Computed values

When NaLi5B2N4 (P2/c) is calculated with r2SCAN, the V/N is 10 Å^3/atom.
When MgNa2C4 (No. 122) is calculated with r2SCAN, the V/N is 21 Å^3/atom.
We ran r2SCAN+rVV10 on Mn2ZrSe4 (Cmmm) and found that its V/N is 22 Å^3/atom.
We ran rev-vdW-DF2 on OH2Cl2 (No. 8) and found that its V/N is 16 Å^3/atom.